r2SCAN predicts that monoclinic Hf0.75Zr0.25O2, space group P21/c, doped with scandium (12.5% of cation sites) and containing 3.12% compensating oxygen vacancies (stress-free, Hf21Zr7Sc4O62 SQS supercell, one configuration) (remark: not checked against measurements) has a mean optical permittivity of 4.54.

r2SCAN gives Pca2₁ Hf0.5Zr0.5O2 with 6.25% Li on cation sites, compensated by vacancies on 4.69% of O sites (stress-free, Hf15Zr15Li2O61 SQS supercell, one configuration) (remark: not checked against measurements; the polar phase is strongly distorted) a mean optical permittivity of 4.68.

LDA predicts that polar orthorhombic (Pca21) Hf0.5Zr0.5O2 with Gd on 6.25% of the cation sites, Ti on 3.12% of the cation sites and compensating vacancies on 1.56% of the O sites (stress-free, one quasi-random Zr15Hf14Gd2TiO63 cell) (remark: not checked against measurements) has a mean optical permittivity of 5.32.

HSE06 predicts that (Y, P) co-doped monoclinic HfO2 (P21/c) with 6.25% Y and 6.25% P on the cation sites (stress-free, Hf28Y2P2O64 SQS supercell, one configuration) (remark: not checked against measurements) has a mean optical permittivity of 4.10.

r2SCAN gives t-ZrO2:Ca (P42/nmc) with 6.25% Ca on the cation sublattice and 3.12% charge-compensating V_O on the O sublattice (+2% biaxial strain relative to the polar phase's (001) plane, lowest-energy orientation for this phase, one Zr30Ca2O62 SQS cell) (remark: not checked against measurements; the tetragonal cell is distorted, and is tetragonal only on average) a mean optical permittivity of 4.90.

HSE06 predicts that Pca2₁ HfO2 with 6.25% Na on cation sites, compensated by vacancies on 4.69% of O sites (stress-free, Hf30Na2O61 SQS supercell, one configuration) (remark: not checked against measurements; the polar phase is strongly distorted) has a mean optical permittivity of 4.24.